| Compound | Space group | System | Method | Work function [eV] |
|---|---|---|---|---|
| Sc4Zn(101) surface | I4/mmm, No. 139 | film 6.4 angstroms in thickness | DFT (PBEsol) | 3.1 |
| Y2ZnIn(110) surface | P4/mmm, No. 123 | film 10.1 angstroms in thickness | r2SCAN+SOC | 3.7 |